{"compound": "monoclinic ordered Si0.5Ge0.125Sn0.375", "space_group": "Cm, No. 8", "system": "-3% [100] uniaxial strain", "method": "SevenNet-l3i5 (machine-learned potential)", "elastic strain energy [meV per atom]": 5.350, "tension-positive uniaxial stress [GPa]": -2.187}
{"compound": "trigonal SrPbTeO6", "space_group": "P312, No. 149", "system": "+4.5% [0001]/[11-20] shear strain", "method": "r2SCAN+rVV10", "elastic strain energy [meV per atom]": 3.726, "shear component of the stress tensor [GPa]": 1.717}
{"compound": "zinc-blende GaAs", "space_group": "F-43m", "system": "+4.5% uniaxial strain along [001], other dimensions held", "method": "DFT-PBEsol", "elastic strain energy [meV per atom]": 14.99, "tension-positive uniaxial stress [GPa]": 4.581}
{"compound": "orthorhombic Ga3Al2P3Sb2", "space_group": "Imm2, No. 44", "system": "-3% biaxial strain parallel to (001), zero out-of-plane strain", "method": "DFT-PBEsol", "elastic strain energy [meV per atom]": 22.39, "average in-plane normal stress (+ tensile, − compressive) [GPa]": -5.487}
{"compound": "Cd2Zn3Se3Te2", "space_group": "R3m", "system": "-1% biaxial strain in the (11-20) plane", "method": "DFT-r2SCAN", "elastic strain energy [meV per atom]": 1.601, "average in-plane normal stress (+ tensile, − compressive) [GPa]": -0.937}
{"compound": "orthorhombic TiO2", "space_group": "Pna21, No. 33", "system": "+1% [010] uniaxial strain", "method": "PET-OMAD-S (machine-learned potential)", "elastic strain energy [meV per atom]": 0.273, "tension-positive uniaxial stress [GPa]": 0.359}
{"compound": "BaCa2Br6", "space_group": "P-31m", "system": "-1.2% uniaxial strain along [0001]", "method": "DFT-PBEsol", "elastic strain energy [meV per atom]": 0.189, "tension-positive uniaxial stress [GPa]": -0.142}
{"compound": "trigonal Cs2LiInF6", "space_group": "P-3m1, No. 164", "system": "+1.5% [11-20]/[0001] shear strain", "method": "DFT-PBEsol", "elastic strain energy [meV per atom]": 0.047, "shear component of the stress tensor [GPa]": 0.056}
{"compound": "orthorhombic NiSi", "space_group": "Pmmn, No. 59", "system": "+2.25% [001]/[010] shear strain", "method": "PET-OMat-S (machine-learned potential)", "elastic strain energy [meV per atom]": 2.066, "shear component of the stress tensor [GPa]": 2.581}
{"compound": "coesite (SiO2)", "system": "+1.2% isotropic strain within the (100) plane", "method": "DFT-PBEsol", "elastic strain energy [meV per atom]": 2.005, "average in-plane normal stress (+ tensile, − compressive) [GPa]": 2.277}
{"compound": "Nowotny–Juza LiZnN", "system": "+1% [111] uniaxial strain", "method": "PBEsol+D3", "elastic strain energy [meV per atom]": 0.526, "tension-positive uniaxial stress [GPa]": 1.916}
{"compound": "wolframite-type ScNbO4", "space_group": "P2/c, No. 13", "system": "+3% isotropic strain within the (001) plane", "method": "DFT-r2SCAN", "elastic strain energy [meV per atom]": 18.43, "average in-plane normal stress (+ tensile, − compressive) [GPa]": 8.086}
{"compound": "zinc-blende AlP", "space_group": "F-43m", "system": "+3.6% uniaxial strain along [111], other dimensions held", "method": "DFT (LDA)", "elastic strain energy [meV per atom]": 13.47, "tension-positive uniaxial stress [GPa]": 5.859}
{"compound": "trigonal In4Al2P3Sb3", "space_group": "P3m1, No. 156", "system": "+1.6% [11-20] uniaxial strain", "method": "DFT-PBEsol", "elastic strain energy [meV per atom]": 1.398, "tension-positive uniaxial stress [GPa]": 1.092}
{"compound": "orthorhombic BaZnTe2O7", "space_group": "Ama2, No. 40", "system": "-3% biaxial strain parallel to (001), zero out-of-plane strain", "method": "r2SCAN+D3(BJ)+SOC", "elastic strain energy [meV per atom]": 19.39, "average in-plane normal stress (+ tensile, − compressive) [GPa]": -7.896}
{"compound": "trigonal Cd3Zn3S2Se4", "space_group": "P3m1, No. 156", "system": "-0.8% [1-100] uniaxial strain", "method": "DFT-PBEsol", "elastic strain energy [meV per atom]": 0.271, "tension-positive uniaxial stress [GPa]": -0.449}